With r²SCAN+rVV10, we obtain for Ag₂CdGeTe₃Se in #8 a hole mass (at 16° from the normal to the bc plane) of 0.20 m_e, a hole mass (at 16° from c) of 0.78 m_e and a hole mass (along b) of 1.8 m_e.
Calculations on copper cobalt titanium sulfide (CuCoTiS₄) in #74 with r2SCAN yield an interband ε2 (3 eV) of 9.2 and an interband ε2 (5 eV) of 7.4.
Calculations on intermetallic Ta₂CrAl₃ in #166 with r2SCAN yield a volume of 15.4 Å³/atom.
With r2SCAN, we obtain for Sc2Ir in Pnma a mean Bader basin volume (Sc) of 11.9 Å³ and a mean Bader basin volume (Ir) of 36.0 Å³.
With r2SCAN, we obtain for the 193Ir Mössbauer spectrum of YIrGa3 in Pm-3m an isomer shift against Ir metal (Ir) of -0.38 mm/s.
With HSE06, we obtain for bismuth copper oxide (BiCuO₃) in #14 a calculated band gap of 1.77 eV.
With r²SCAN+rVV10, we obtain for potassium chromium neptunium sulfide (K₃CrNp₃S₈) in #166 a plasma frequency of 0.97 eV, a rms Fermi velocity of 2.32 ×10⁵ m/s, a resistivity times mean free path of 124 ×10⁻¹⁶ Ω m², a lowest plasma frequency of 0.03 eV, a highest plasma frequency of 1.19 eV and a resistivity times mean free path along best axis of 82.7 ×10⁻¹⁶ Ω m².
With r2SCAN, we obtain for Zn₄MnSe₄S in #44 a field gradient Vzz (Mn) of 1.51 ×10²¹ V/m², a field gradient's asymmetry (Mn) of 0.33, a quadrupole coupling size (Mn) of 12.0 MHz, a highest NQR line (Mn) of 3.54 MHz, a field gradient Vzz (S) of 2.67 ×10²¹ V/m² and a field gradient's asymmetry (S) of 0.51.